First-principles data

A neutral native silicon interstitial in ordered Sn0.375Ge0.375Si0.25 [#156] (32-atom cell) was studied in GGA-PBE, where its density of states within about 0.4 eV of the Fermi level equals 0.208 states/eV per atom.

A nitrogen-for-oxygen substitution (site 1 of 8) in MoCr3O8 [#6] (6.25% N) was studied in optB88-vdW (remark: doubtful: the cells may differ in a second way, such as a distortion that only some of them made, so their differences needn't come from the stated change), where its density of states within about 0.4 eV of the Fermi level equals 0.297 states/eV per atom, its spin polarisation near the Fermi level equals 77.81 %, its net spin moment of the cell equals 13.04 μB and its largest spin moment on one atom equals 2.340 μB.

Within optB88-vdW, a neutral gold-on-indium antisite (4-fold site) in RbAu4In6 [#187] (33-atom cell) (remark: doubtful) is found to have a density of states within about 0.4 eV of the Fermi level of 0.327 states/eV per atom.

Within GGA-PBE, a neutral monovacancy in A7 Sb (32-atom cell) is found to have a density of states within about 0.4 eV of the Fermi level of 0.348 states/eV per atom.